Calculated properties

crystal	symmetry	functional	K0 [GPa]
Cu7Ge	P-6m2	r2SCAN meta-GGA	155
calcium gallium oxide (CaGa10O16)	R3m	r2SCAN meta-GGA	177